First-principles data

θ-Al2Cu (No. 140), Li-on-Al substitution, 25% Li-doped by LAK → electronic density of states near the Fermi level (within about 0.4 eV) 0.272 states/eV per atom
CuAl2O4 (Fd-3m), Nb substituting for Al, 1 in 8 by hybrid DFT (HSE06) → electronic density of states near the Fermi level (within about 0.4 eV) 0.106 states/eV per atom, spin polarization around the Fermi energy -99.81 %, M_tot per cell 2 μB, highest spin magnetic moment among all atomic sites 0.671 μB
trigonal Au4Ga3Sn3 intermetallic (No. 156) by hybrid DFT (HSE06) (remark: doubtful) → electronic density of states near the Fermi level (within about 0.4 eV) 0.305 states/eV per atom
tetragonal GeOSc (No. 129), Se-on-O substitution, 1/8 substitution by DFT (PBEsol) → electronic density of states near the Fermi level (within about 0.4 eV) 0.229 states/eV per atom